Simulation summary

Crystal	Symmetry	System	Theory	Remark	Result
zinc-blende boron nitride	-	Al interstitial defect (Alᵢ), atoms exchanged with reservoirs of the pure elements	r2SCAN with HSE06 band edges	a lower state may be missing; the guest may have taken a host atom's site; not checked against measurements	formation energy with Fermi level in mid gap 11.86 eV; most stable charge with Fermi level in mid gap 1 e
Ti vacancy on Si-terminated C49 TiSi2(021)	-	unreconstructed	r²SCAN	not checked against measurements; its lowest form is Si vacancy plus Ti vacancy plus Si adatom; a lower path may exist; another, rearranged cut of this plane is lower; this ideal face wouldn't be stable in equilibrium	magnitude of the saddle's imaginary frequency (along [100]) 2.4 THz
the transition state for diffusion of F into the Al/Sc-terminated Al3Sc(111) surface	-	1.1 F atoms/nm², between its most stable site on the surface and that up to 2.15 Å deep	rev-vdW-DF2	-	largest displacement of a host atom 0.69 Å; strain energy of the host lattice 0.74 eV
amorphous Ga-Zn oxide (Ga:Zn = 1:5)	-	Zn atom (bonded to 4 O; 3.15 Å from the defect) at interstitial H (charge +1; as a hydroxyl; nearest metals Zn at 2.3 Å, Zn at 2.4 Å, Zn at 2.5 Å, Zn at 2.7 Å and Zn at 2.7 Å)	r²SCAN	not checked against measurements; a learned potential made the glass; includes a lasting rearrangement of the glass; without the cell's charged background, about 0.2 eV higher per unit of positive charge; with the core hole its sign may differ	initial-state Zn 1s binding-energy shift (relative to its element's mean in the defect-free film) -0.19 eV; initial-state Zn 1s binding-energy shift (relative to the same atom without the defect) -0.01 eV
tricarbonyl(2,3-dimethylbutadiene)ruthenium adsorbed on Ru(0001), with a quarter layer of O in hcp hollows (2×2)	-	coverage 0.99 per nm², reacted: split into RuC8H10O2 (on Ru) and CO (on Ru), 1 Ru-C bond opened	vdW-DF2	not checked against measurements; other products may be lower	reactive adsorption energy from the gas (negative if exothermic) -1.40 eV
hydrolysis of the Si–F bond in Si(SiH₃)₃–F (a cluster model of halogen-etched silicon) in aqueous solution	-	microsolvated by 3 additional waters, in pure water, associative channel	ωB97M-V/C-PCM//B3LYP-D4	this method missed its lab check; in ωB97M-V/SMD it lies below a neighboring minimum, so is no barrier from that side	Gibbs energy of the first transition state relative to the separated reactants (Si-O forms and 2 H transfers, 25 °C) 83.1 kJ/mol
H-covered 4H-SiC(0001)	-	neutral Ga atom on Si's site, 0.98 nm² cell	r2SCAN+rVV10	a state is metallic, and so sensitive to the k-mesh	change in the cell's outward dipole (with Ga in the third atomic layer, from the slab with Ga in the fifth atomic layer) -0.04 e Å
β-phase ZrF₄(100)	-	reaction ZrBr3* + F* + SiBr4(g) → ZrBr4* + SiFBr3(g) at a top Zr atom (originally bonded to 6 F), surface unit cell of 1.54 nm²	RPBE//r2SCAN+rVV10	not checked against measurements; a state may be metastable	reaction energy of the ligand's uptake 0.74 eV
the reaction CHCHCHCHCHO* → CHCHCHCCHO* + H* on Cu(111)	-	-	rev-vdW-DF2	-	C-H distance in the transition state (breaking bond) 1.75 Å; magnitude of the transition state's imaginary frequency (rigid slab) 700 cm-1; net Bader charge on the adsorbate in the transition state -0.98 e; zero-point correction to the forward barrier -0.16 eV
(111)[1-10] symmetric tilt grain boundary in θ-CuAl2	-	-	r²SCAN	a lower structure may exist	radius of the largest interstitial hole, to the nearest nucleus 2.11 Å
hydroxylated monoclinic HfO2(-111), with 2.3 terminal OH and 2.3 bridging OH per nm²	-	gain peak (mostly the antisymmetric C-H stretch of CH3 bonded to Si) in the infrared difference spectrum (after less before, reacting groups only, field normal to the surface, 20 cm-1 line width) of the step O-H* + SiMe2(NMe2)2 → O-SiMe2(NMe2)* + HNMe2, 1.3 nm² cell	r2SCAN+rVV10	not checked against measurements; the product may have lower forms	infrared intensity gained (per cell, as that of one line of the same height) 10 km/mol
transfer of a cyclo[CCHCHCHCH] ligand from Ta(cyclo[CCHCHCHCH])(CO)₄* to the Al-terminated Al₃Ta(110) surface, leaving Ta(CO)₄*	-	-	RPBE//rev-vdW-DF2	this method puts whole depositions too far uphill	reaction energy (each species adsorbed separately) -0.34 eV
aqueous-phase oxidation of SiH₂(OH)-SiH₃ (a model cluster for silicon) by HO₂⁻ at the Si-Si bond	-	3 more waters included explicitly, 1 mol dm⁻³ etchant, oxidation proceeds stepwise	ωB97M-V/SMD//B3LYP-D4	this method missed its lab check	Gibbs energy of the reactant complex relative to the separated reactants (25 °C) -9.6 kJ/mol; Gibbs energy of the first transition state relative to the separated reactants (Si-O forms, 25 °C) 15.7 kJ/mol; Gibbs energy of the intermediate relative to the separated reactants (adduct, 25 °C) -4.6 kJ/mol; Gibbs energy of the second transition state relative to the separated reactants (Si-O forms, Si-Si breaks, O-O breaks and H transfer, 25 °C) 18.0 kJ/mol; Gibbs energy of the product complex relative to the separated reactants (25 °C) -544.7 kJ/mol
dinickel silicide	Pnma	Si-site Cl (Cl_Si)	r2SCAN + defect scattering theory	not checked against measurements	residual resistivity in the dilute limit (averaged over directions) 29.8 μΩ cm per at.%; residual resistivity in the dilute limit (along a) 29.3 μΩ cm per at.%; residual resistivity in the dilute limit (along b) 26.8 μΩ cm per at.%; residual resistivity in the dilute limit (along c) 33.4 μΩ cm per at.%
aqueous cleavage of the Sn-O bond of Sn(OH)3-OIn(OH)2(H2O) (a cluster model of an oxide of In, Ga, Zn or Sn, such as IGZO or ITO) by H2O2 (keeping its O-O bond)	-	3 additional explicit water molecules, 1 M etchant, pathway in which the metal first binds the incoming group	r2SCAN-D4/SMD//B3LYP-D4	this method missed its lab check; the change with temperature is unreliable; the metal has fewer neighbors than in many solids, so may react far more easily than its film; the metal may hold too few waters; ωB97M-V's barriers on metals are below measured ones; forms with a further bridge, which can be much lower, were left out	log10 of the Eyring rate per bond in s⁻¹ (80 °C, 1 mol/L of etchant) 6.4
polar orthorhombic (Pca21) ZrO₂ with Ca on 3.12% of the cation sites and compensating vacancies on 1.56% of the O sites	-	ε_xx = ε_yy = -2% referred to the polar phase's (111) plane, this phase's own lowest-energy orientation, one SQS realization, Zr₃₁CaO₆₃	r²SCAN	not checked against measurements	shortest edge of the pseudocubic cell 5.044 Å; middle edge of the pseudocubic cell 5.087 Å; longest edge of the pseudocubic cell 5.242 Å
unsupported (001) nanosheet comprising 2 cationic layers of t-ZrO₂ (P42/nmc)	-	reference cell for hkl: 3.6 × 3.6 × 5.2 Å, adsorbate loading per face: 2 H₂O per 26 Å²	r2SCAN+rVV10	not checked against measurements; the film left that phase as it relaxed, and what it became depends on the search	excess stress per face along the cell's 5.08 Å edge (positive if tensile) -1.38 N/m; excess stress per face perpendicular to the cell's 5.08 Å edge (positive if tensile) -2.84 N/m; magnitude of the shear excess stress per face along the cell's 5.08 Å edge 0.00 N/m
monoclinic (P21/c) HfO2 with Al on 6.25% of the cation sites and compensating vacancies on 1.56% of the O sites	-	clamped to the polar phase's (001) plane at +2% biaxial strain, in its own lowest orientation, one quasi-random Hf30Al2O63 cell	r2SCAN+rVV10	not checked against measurements	energy relative to the polar Pca21 film -72.2 meV per formula unit
bare α-Al2O3(0001)	-	ligand transfer O* + CF4 → O-CF3* + F*, which hands F to a top Al atom (originally bonded to 3 O), 1.37 nm² cell	RPBE//r2SCAN+rVV10	not checked against measurements; other bonds change too	reaction energy (from the separated reactants to the product) -2.01 eV
gaseous HfCl3(NEtMe)	-	-	PBE0-D3(BJ)	-	shortest Hf-Cl distance (centre to ligand) 2.323 Å; longest Hf-Cl distance (centre to ligand) 2.336 Å; Hf-N distance (centre to ligand) 1.966 Å; intrinsic atomic orbital charge on the central Hf 1.26 e; Bader charge on the central Hf 2.42 e
elementary step (CH₃)₃CNH* + * → (CH₃)₃CN* + H* on tetragonal WSi₂(112) with Si termination	-	-	harmonic transition-state theory on RPBE//rev-vdW-DF2	-	log10 of the forward rate constant in s⁻¹ (200 °C) -6.6; log10 of the forward rate constant in s⁻¹ (300 °C) -3.3; log10 of the forward rate constant in s⁻¹ (400 °C) -1.0; log10 of the backward rate constant in s⁻¹ (300 °C, per site at unit coverages) 0.1
loss of one Br atom from adsorbed BHBr₂ to the Mo(111) surface, leaving BHBr* and Br*	-	-	harmonic transition-state theory on RPBE//rev-vdW-DF2	a reactant or product has no intact minimum; further bonds break past the saddle	log10 of the forward rate constant in s⁻¹ (200 °C) 12.0; log10 of the forward rate constant in s⁻¹ (300 °C) 12.1; log10 of the forward rate constant in s⁻¹ (400 °C) 12.2; log10 of the reaction probability per collision from the gas (300 °C) 0.0
Co (0001), bare	-	reaction Hf(NMe2)4 → C8H23HfN4* + H* (by C-H scission; Hf(NMe2)4 = tetrakis(dimethylamido)hafnium) at a full inhibitor layer of butanethiol (bound by BuSH → C4H9S* + ½ H2; 6.1 per nm²), less one molecule per cell,, 1.47 nm² surface unit cell	optB88-vdW//r2SCAN+rVV10	not checked against measurements; a surface atom is drawn up, over an unknown barrier; from a constrained structure, not a true saddle	transition-state energy (relative to the separated reactants) 2.62 eV; activation barrier (from the adsorbed state) 3.43 eV
dirhodium phosphide	Fm-3m	-	optB88-vdW//rev-vdW-DF2	not checked against measurements	harmonic enthalpy of formation at 298 K (from solid Rh and black phosphorus) -0.684 eV/atom
bare (010) β-Ga₂O₃	-	surface O atom (bonded to Ga, and to Mo of the adsorbate; 0.4 Å above the adsorbate-free surface's top heavy atom) beside the adsorbed product of the step MoO2Cl2 → MoO2Cl* + Cl*, coverage = 0.73/nm2	HSE06 ΔSCF on r2SCAN+rVV10 geometries	its lab check passed, but had no case like this; the surface is metastable, as it has a lower form; the product may have lower forms	core-level O 1s binding energy (from the vacuum level of the adsorbate-free surface, calibrated to one measured line) 537.08 eV; core-level O 1s binding-energy shift (relative to the substrate's own line) 0.79 eV
an O vacancy with added H near the interface of amorphous Al2O3 on amorphous InGaZn4O7	-	0.1 Å into the amorphous Al2O3 from interface 1	HISS	one site in one model; not checked against measurements	binding energy (positive if bound) relative to a free H atom (charge +1 before and after) 3.61 eV; binding energy (positive if bound) relative to a free H atom (Fermi level at the CBM of amorphous InGaZn4O7) 3.07 eV
a-Ta₂O₅ slab with 4.7 surface OH per nm²	-	HfCl4 adsorbed on a full inhibitor layer of trimethoxy(propyl)silane (bound by Si(nPr)(OMe)3 + H* → SiC5H13O2* + CH4O; 1.6 per nm²), in-plane cell area 1.27 nm², pressure of the gas 10 Pa	transition-state theory on ωB97M-V//r2SCAN+rVV10	not checked against measurements; one patch of a glass that a learned potential made; the slab has a lower form; with estimated vibrations	log10 of the equilibrium fractional coverage by the intact molecule, ignoring reactions (250 °C) 0.0
metallic rhodium	-	vacancy-W pair (V_Rh–W_Rh), most stable configuration on the diffusion path	RPBE	a rival form or path lies close; the same calculation in PBEsol missed its lab check	lowest principal value of the elastic dipole (positive if it expands the crystal) -4.7 eV; middle principal value of the elastic dipole (positive if it expands the crystal) -4.7 eV; highest principal value of the elastic dipole (positive if it expands the crystal) -4.5 eV
GaInZnO4	R3m, No. 160	substitutional erbium on the indium site, ordered supercell, charge state 0, 1E+20 defects/cc, isotropic average	r2SCAN + T-matrix and Boltzmann transport	this method missed its lab check; the real, disordered material conducts heat much less well; probably a little high, from the phonon mesh	reduction of the lattice thermal conductivity at 300 K 11 %; added thermal resistivity at 300 K 4.8 m K/kW
the reaction W(CH3)Cl4* → WCl4* + CH3* on W(110)	-	-	harmonic transition-state theory on rev-vdW-DF2	this method missed its lab check on barriers	log10 of the forward rate constant in s⁻¹ (200 °C) 8.8; log10 of the forward rate constant in s⁻¹ (300 °C) 9.5; log10 of the forward rate constant in s⁻¹ (400 °C) 10.0; log10 of the backward rate constant in s⁻¹ (300 °C, per site at unit coverages) 3.8
amorphous CaMgSi2O6	-	reaction Mg-O + H2O → Mg-OH + H-O of one molecule with one Mg-O bond, at one 1.97 Å bond picked as typical, with the attacked Mg bonded to 6 O, and the leaving O to 1 Si, 1 Mg and 1 Ca at angles of 101° and 129° to the bond	PBE0-D3(BJ) on r2SCAN+rVV10 geometries	a learned potential made the glass	calculated gap of the cell at Γ (before the molecule comes) 6.39 eV; calculated gap of the cell at Γ (with the molecule beside it, before it reacts) 6.45 eV
Si-terminated IrSi(011) slab (axes b < a < c) carrying adsorbed BBB	-	-	rev-vdW-DF2	-	net Bader charge on the adsorbate -0.28 e; work function change on adsorption (one adsorbate per 1.57 nm²) 0.08 eV; highest harmonic wavenumber of the adsorbate 1090 cm-1